Within r²SCAN, FeAsP in No. 31 (for T = 600 K) is found to have a frequency below which heat is carried (50%) of 133 cm-1 and a frequency below which heat is carried (90%) of 273 cm-1.
Within r²SCAN, Li$_3$SbO$_4$ in No. 13 (for T = 300 K) is found to have a frequency below which heat is carried (50%) of 67 cm-1 and a frequency below which heat is carried (90%) of 187 cm-1.
olivine-type Mg$_2$SiS$_4$ (for T = 300 K) was studied in r²SCAN, where its frequency below which heat is carried (50%) equals 68 cm-1 and its frequency below which heat is carried (90%) equals 164 cm-1.
FeInF$_6$ in No. 163 (for T = 600 K) was studied in r²SCAN+U, where its frequency below which heat is carried (50%) equals 54 cm-1 and its frequency below which heat is carried (90%) equals 144 cm-1.
Co$_{10}$Ge$_3$O$_{16}$ in No. 166 (for T = 300 K) was studied in r²SCAN+U, where its frequency below which heat is carried (50%) equals 82 cm-1 and its frequency below which heat is carried (90%) equals 155 cm-1.
Within r²SCAN+rVV10, GaPSe2S2 in P1 (at 600 K) is found to have a frequency below which heat is carried (50%) of 41 cm-1 and a frequency below which heat is carried (90%) of 82 cm-1.
Within r²SCAN, ZnTeO$_3$ in No. 61 (for T = 300 K) is found to have a frequency below which heat is carried (50%) of 34 cm-1 and a frequency below which heat is carried (90%) of 128 cm-1.
Within r²SCAN+rVV10, Ba$_6$TeSe$_3$S$_2$ in No. 12 (for T = 600 K) is found to have a frequency below which heat is carried (50%) of 36 cm-1 and a frequency below which heat is carried (90%) of 79 cm-1.
BaAg$_2$Hg$_2$O$_4$ in No. 125 (for T = 300 K) was studied in r²SCAN, where its frequency below which heat is carried (50%) equals 31 cm-1 and its frequency below which heat is carried (90%) equals 122 cm-1.
Within r²SCAN, Mg2MnIn3S8 in C2/m (at 600 K) is found to have a frequency below which heat is carried (50%) of 38 cm-1 and a frequency below which heat is carried (90%) of 110 cm-1.
ordered Ba$_{0.5}$Sr$_{0.5}$Te$_2$ in No. 125 (for T = 300 K) was studied in r²SCAN+rVV10, where its frequency below which heat is carried (50%) equals 36 cm-1 and its frequency below which heat is carried (90%) equals 77 cm-1.
Within r²SCAN, SnGeMoO$_6$ in No. 102 (for T = 600 K) is found to have a frequency below which heat is carried (50%) of 92 cm-1 and a frequency below which heat is carried (90%) of 247 cm-1.
Ca$_2$VO$_3$ in No. 164 (for T = 600 K) was studied in r²SCAN+U, where its frequency below which heat is carried (50%) equals 137 cm-1 and its frequency below which heat is carried (90%) equals 272 cm-1.
Within r²SCAN+rVV10, AcBrClF in No. 160 (for T = 600 K) is found to have a frequency below which heat is carried (50%) of 37 cm-1 and a frequency below which heat is carried (90%) of 88 cm-1.
Within r²SCAN, BiNiIO$_6$ in No. 163 (for T = 300 K) is found to have a frequency below which heat is carried (50%) of 57 cm-1 and a frequency below which heat is carried (90%) of 251 cm-1.
Ca$_2$GaRhO$_5$ in No. 36 (for T = 300 K) was studied in r²SCAN, where its frequency below which heat is carried (50%) equals 88 cm-1 and its frequency below which heat is carried (90%) equals 237 cm-1.